- rhombohedral SrScInSnO6 in R3: r2SCAN volume 13.3 Å³ per atom
- Mg3HgS4 in P-43m, at 1 GPa: PBEsol volume 22.8 Å³ per atom
- tetragonal TiPt2Cu intermetallic in I4/mmm: PBEsol bulk resistivity at room temperature 9.2 μΩ-cm
- orthorhombic Ba2HfTiRh2P4 in C222: r²SCAN-L volume 21.5 Å³ per atom
- monoclinic La4Pt intermetallic in P2/m: r2SCAN frequency of the lowest Γ-point optical mode (negative values denote imaginary frequencies) 34.53 1/cm
- KTlCl4 in I41/a: r²SCAN+rVV10 ΔEf -1.42 eV per atom
- monoclinic cesium rubidium palladium telluride Cs3RbPd2Te4 in C2, under 1 GPa pressure: r2SCAN (remark: doubtful) mean high-frequency relative permittivity 6.624, orientationally averaged refractive index in the long-wavelength limit 2.574
- monoclinic Mg2PbSe2S in C2/m: revTPSS Mg2PbS3–Mg2PbSe3 mixing energy (P-3m1 endmembers as reference) 3.484 meV/atom
- orthorhombic Li5AgCu4 intermetallic in Cmmm: PBEsol volume 13.4 Å³ per atom
- WRuIr2 in Ama2: r2SCAN ΔEf -0.34 eV per atom
- rhombohedral Ga2Al2BAs5 in R3m: GFN1-xTB (tight binding) c44 26.93 GPa, Voigt-Reuss-Hill Poisson ratio ν_VRH 0.318, estimated Vickers hardness (empirical correlation) 4.608 GPa, isotropic aggregate VP 4.979 km/s, transverse wave speed cT in a polycrystalline solid 2.573 km/s, elastic Debye temperature θD 311.6 K
- tetragonal lanthanum zinc silicide LaZnSi in P4/nmm: PBEsol ΔEf -0.35 eV per atom
- TaNb4CN4 in P3m1: PBEsol frequency of the lowest Γ-point optical mode (negative values denote imaginary frequencies) 96.44 1/cm, phonon-limited in-plane resistivity ρab at 300 K 15.93 μΩ-cm, c-axis ρe-ph at 300 K 68.99 μΩ-cm, λe-ph 0.202, electronic MFP λe (T = 300 K) 9.904 nm
- Li2CoSnS4 in I-42m: HSE06 conduction-band effective mass 0.88 m_e
- rhombohedral Cd2Zn3SSe4 in R3m: HSE06 theoretical electronic band gap 1.86 eV
- trigonal Cd3Zn3S2Se4 in P3m1, [1-100] axis strained by +1.6%, remaining dimensions unchanged: r2SCAN (remark: without LO-TO splitting) highest phonon wavenumber at q = 0 (without LO–TO splitting) 316 1/cm
- monoclinic In2Sc3P3N2 in C2/m: PBEsol average DOS within approximately ±0.4 eV of the Fermi level 0.163 states/eV per atom
- rhombohedral Ga2AsBi in R3m: HSE06 theoretical electronic band gap 0.00 eV
- monoclinic Ba2MgIn3 intermetallic in Cm, -0.75% biaxial strain parallel to (001): HSE06 volume 32.8 Å³ per atom
- tetragonal yttrium titanium nitride YTiN in P4/nmm: RPA@r²SCAN ΔEf -1.23 eV per atom
- Rb2KTlCl4 in P2/m: PBEsol conduction-band effective mass 0.62 m_e
- monoclinic yttrium indium gallium selenide Y4In3GaSe2 in Pm: r2SCAN theoretical electronic band gap 0.00 eV
- orthorhombic ZnHgSTe in Pmm2: r²SCAN+SOC volume 26.7 Å³ per atom
- monoclinic SrGeAs2O8 in C2/m: PBEsol+U conduction-band effective mass 0.43 m_e
- tetragonal Mg5S4Te in I-4m2, +1% biaxial strain parallel to (001): HSE06 theoretical electronic band gap 2.64 eV
- tetragonal In4P3Sb in I-42m: GFN1-xTB (tight binding) polycrystalline shear modulus in the Voigt-Reuss-Hill approximation 18.36 GPa, Hill-averaged Young's modulus 50.20 GPa, c11 80.52 GPa, c12 54.56 GPa, c13 54.61 GPa, c33 78.57 GPa
- trigonal Si7Ge9 in P3m1: PBEsol (remark: without LO-TO splitting) highest phonon wavenumber at q = 0 (without LO–TO splitting) 477 1/cm
- trigonal Ga5AlN5As in P3m1: PET-MAD-S 1.6 (machine-learned potential) ΔEf -0.53 eV per atom
- rhombohedral magnesium cadmium selenide MgCd4Se5 in R3m: PET-OMAD-S (machine-learned potential) c44 12.19 GPa, Voigt-Reuss-Hill Poisson ratio ν_VRH 0.372, isotropic aggregate VP 3.627 km/s, transverse wave speed cT in a polycrystalline solid 1.637 km/s, elastic Debye temperature θD 181.6 K
- trigonal BeZn5S4Te2 in P3m1: PBEsol ΔEf -0.64 eV per atom
- tetragonal Zr2MoAg intermetallic in P4/mmm: PBEsol ΔEf -0.11 eV per atom
- W2GaC in P63/mmc, at 3 GPa: r2SCAN average DOS within approximately ±0.2 eV of the Fermi level 0.493 states/eV per atom